First-principles data

When intermetallic YPd4CuGa2 [P4/mmm, #123] is calculated with r2SCAN, the ρ_calc is 9.468 g/cc, the avg. NN distance r_NN is 2.690 Å, the lattice parameter a is 4.416 Å, the unit-cell parameter c is 6.453 Å and the average distance from the Pd site to its 13 nearest neighbors is 2.869 Å.
When intermetallic TiCuAl [P4/nmm, #129] is calculated with r2SCAN, the ρ_calc is 5.303 g/cc, the avg. NN distance r_NN is 2.621 Å, the lattice parameter a is 2.844 Å, the unit-cell parameter c is 10.72 Å and the average distance from the Ti site to its 14 nearest neighbors is 3.005 Å.
When cubic calcium hexafluorozirconate is calculated with HSE06, the ρ_calc is 2.609 g/cc, the avg. NN distance r_NN is 2.041 Å, the lattice parameter a is 8.547 Å and the average distance from the Zr site to its 6 nearest neighbors is 2.010 Å. Experimentally, it has a = 8.468 Å (ordered ReO3 type, cubic, 298 K).
We ran r2SCAN on Sc4SnSiO4 [Cmmm, #65] and found that its ρ_calc is 3.960 g/cc, its avg. NN distance r_NN is 2.310 Å, its lattice parameter a is 5.016 Å, its lattice parameter b is 13.02 Å, its unit-cell parameter c is 5.016 Å and its Sn–neighbour distance averaged over the 20 closest atoms is 3.534 Å.
When NbW [Pm-3m] is calculated with r2SCAN, the ρ_calc is 13.65 g/cc, the avg. NN distance r_NN is 2.796 Å, the lattice parameter a is 3.229 Å and the shortest W nearest-neighbor distance is 2.796 Å.
When Tl3GaO4Cl4 [Fmm2, #42] is calculated with r²SCAN+D3(BJ), the ρ_calc is 6.203 g/cc, the avg. NN distance r_NN is 2.216 Å, the lattice parameter a is 7.222 Å, the lattice parameter b is 8.054 Å, the unit-cell parameter c is 16.36 Å and the Tl–neighbour distance averaged over the 6 closest atoms is 2.385 Å.
We ran r2SCAN on Ti2CS [R3m, #160] and found that its ρ_calc is 4.660 g/cc, its avg. NN distance r_NN is 2.236 Å, its lattice parameter a is 3.178 Å, its unit-cell parameter c is 17.08 Å and its average distance from the Ti site to its 3 nearest neighbors is 2.157 Å. Experimentally, Ti2CS (P63/mmc) has a density of 4.62 g/cm³ (theoretical density from lattice parameters).
When Rb4PbP2 (rubidium lead phosphide) [R-3m, #166] is calculated with r2SCAN, the ρ_calc is 3.332 g/cc, the avg. NN distance r_NN is 3.170 Å, the lattice parameter a is 5.957 Å, the unit-cell parameter c is 29.72 Å and the average distance from the Pb site to its 2 nearest neighbors is 2.680 Å.
When Al4PN3 [Pm-3m, #221] is calculated with r2SCAN, the ρ_calc is 3.621 g/cc, the avg. NN distance r_NN is 2.181 Å, the lattice parameter a is 4.362 Å, the N–neighbour distance averaged over the 6 closest atoms is 2.181 Å and the P–neighbour distance averaged over the 6 closest atoms is 2.181 Å.
When Ba2Sr2Zn [P4/mmm] is calculated with r2SCAN, the ρ_calc is 3.192 g/cc, the avg. NN distance r_NN is 3.488 Å, the lattice parameter a is 6.436 Å, the unit-cell parameter c is 6.471 Å and the average distance from the Zn site to its 6 nearest neighbors is 3.224 Å.
We ran r2SCAN on ordered Ta0.25Nb0.75N [Cm, #8] and found that its ρ_calc is 9.867 g/cc, its avg. NN distance r_NN is 2.213 Å, its lattice parameter a is 10.69 Å, its lattice parameter b is 2.902 Å, its unit-cell parameter c is 5.811 Å and its lattice parameter β (conventional cell) is 105.8 °.
We ran r2SCAN on BaS2 [I4/mcm] and found that its ρ_calc is 4.018 g/cc, its avg. NN distance r_NN is 2.499 Å, its lattice parameter a is 6.368 Å, its unit-cell parameter c is 8.214 Å and its average distance from the Ba site to its 8 nearest neighbors is 3.273 Å. In experiments on BaS2 (YbS2 type, C2/c), the density is 3.84 g/cm³ (single crystal, X-ray density, X-ray diffraction).
When A15 Nb3Ge [Pm-3n] (+0.75% uniaxial strain along [110]) is calculated with r2SCAN, the ρ_calc is 8.540 g/cc, the avg. NN distance r_NN is 2.636 Å, the largest Ge–ligand distance in the first coordination shell is 2.893 Å and the mean lateral strain ε_lat is -0.281 %. In the lab, unstrained Nb3Ge (β-W type, Pm-3n) shows a density of 8.47 g/cm³ (X-ray density).
When ZrV2Mo3 [Cmmm] is calculated with PBEsol, the ρ_calc is 8.697 g/cc, the avg. NN distance r_NN is 2.599 Å, the lattice parameter a is 4.513 Å, the lattice parameter b is 13.05 Å, the unit-cell parameter c is 3.117 Å and the average distance from the Zr site to its 8 nearest neighbors is 2.762 Å.
When InGa5P3Sb3 [P3m1, #156] is calculated with r2SCAN, the ρ_calc is 5.032 g/cc, the avg. NN distance r_NN is 2.492 Å, the lattice parameter a is 4.127 Å, the unit-cell parameter c is 20.62 Å and the average distance from the Sb site to its 4 nearest neighbors is 2.630 Å.
We ran r2SCAN on D019 YMg3 [P63/mmc, #194] and found that its ρ_calc is 2.692 g/cc, its avg. NN distance r_NN is 3.202 Å, its lattice parameter a is 6.688 Å, its unit-cell parameter c is 5.154 Å and its average distance from the Y site to its 12 nearest neighbors is 3.300 Å.